DFT results

Within WC, gallium monophosphide (GaP) in P6$_3$/mmc (at 3 GPa) is found to have a calculated band gap of 0.00 eV. When GaP (phase not stated) at ambient pressure is measured, the band gap is 2.3 eV (indirect, approximate).
Within DFT (LDA), orthorhombic TiNiSi in Pnma (-1.5% biaxial strain in the (010) plane) is found to have a calculated band gap of 0.00 eV.